formula	symmetry	case	observed	theory	remark	CBM effective mass [m₀]
Cs4CdPb3Br12	Im-3m	+2.4% biaxial strain in the (001) plane, other dimensions held	-	DFT-r2SCAN	-	0.31
BaSrTi2O6	Pm	+0.8% biaxial strain in the (100) plane	-	rVV10	-	0.63
GeO6Pb2Zr	Pmm2, orthorhombic	-	-	PBE+D3(BJ)	-	0.76
Hf2PtS8Sn	P2/m, monoclinic	-	-	revPBE	doubtful	0.51
O5SnW	Cc, monoclinic	-3% uniaxial strain along [010]	-	TPSS	doubtful	1.35
C6Si5Sn	P3m1, trigonal	-1% uniaxial strain along [1-100]	-	DFT-PBEsol	-	0.41
Ge3N8Si3	P-6, hexagonal	-	-	DFT-PBE	-	0.41
tetragonal barium titanium oxide	-	-	electron mass = 6.5 m_e (n-type)	MS2	-	0.68
SSe7W4	P3m1, trigonal	-3% uniaxial strain along [11-20], other dimensions held	-	PBE+D3(BJ)	doubtful	0.45
GeSc2Te4	R-3m, rhombohedral	-	-	rVV10	-	1.26
Al2GaSb3	Imm2, orthorhombic	-	-	AM05	-	0.05
CaPbTe2	P4/mmm, tetragonal	-	-	DFT-PBE	-	0.14